Calculated properties

Pd2NCl in #77, using the Pd2NBr cell parameters by GGA-PBE => density of states within about 0.4 eV of the Fermi energy 0.568 states/eV per atom
ReSnTeO8 in #156 by GGA-PBE => density of states within about 0.4 eV of the Fermi energy 0.156 states/eV per atom
Zr2GeSiS8 in Pmmm by revPBE => density of states within about 0.4 eV of the Fermi energy 0.238 states/eV per atom
Ni2Co5SiGe3 in #187, at p = 3 GPa by r²SCAN => density of states within about 0.4 eV of the Fermi energy 0.646 states/eV per atom, spin polarization around the Fermi energy -29.47 %, maximum local spin moment 1.236 μ_B
InTlK2O2Se2 in #25, strained +3.6% in shear between [100] and [001] by GGA-PBEsol => density of states within about 0.4 eV of the Fermi energy 0.193 states/eV per atom, energy difference ΔE with respect to the unstrained lattice -0.319 meV per atom, shear component of the stress tensor -0.047 GPa
L12 Zn3Mn in #221, NM calculation by GGA-PBEsol (remark: doubtful) => density of states within about 0.4 eV of the Fermi energy 0.922 states/eV per atom
MoNbTaP3 in #38 by r²SCAN => density of states within about 0.4 eV of the Fermi energy 0.345 states/eV per atom
Ti4FeS8 in F-43m by WC => density of states within about 0.4 eV of the Fermi energy 0.645 states/eV per atom, spin polarization around the Fermi energy -44.66 %, maximum local spin moment 2.917 μ_B